DFT results

- interstitial H in amorphous InGaZnO4 of low density (4.75 g/cm³), 168-atom sample no. 3: HSE06 (relaxed in HSE06) + transition-state theory with r2SCAN prefactors (remark: a learned potential made the glass; the activation energy is too high, to judge by measurements) log10 of the diffusivity's Arrhenius prefactor in cm²/s (charge +1, 100 to 400 °C) -1.8